First-principles data

At the ωB97M-V/SMD//B3LYP-D4 with no outer waters level, the [Zr(NH2O)(OH)3(H2O)2] species in an aqueous medium (distorted pentagonal bipyramidal, singlet, ligand bound by 1 O on N and 1 amine N; ligand, in any protonation state: hydroxylamine) shows a Wiberg bond order from Zr to the ligand's O on N of 0.65, a Zr–ligand Wiberg bond order (amine N donor) of 0.40, a smallest Zr–O(hydroxide) Wiberg bond index (WBI) of 0.71, a greatest Wiberg bond index from Zr to a hydroxido ligand of 0.78, a Zr–O_w Wiberg bond index (min) of 0.21 and a WBI_max(Zr–OH₂) of 0.24.